Computed values

[harmonic transition-state theory on RPBE//rev-vdW-DF2] reaction chd* → cyclo[CH2CHCHCHCHCH]* + H* on Ru(0001) precovered with 0.6 cymene per nm², 1.59 nm² cell, chd: 1,3-cyclohexadiene, cymene: p-cymene (remark: any barrier to entering the layer is left out; may be too fast, as any rise to the separated fragments isn't counted): log10 of the reactive sticking probability at 300 °C, assuming no blocking by the layer = -1.9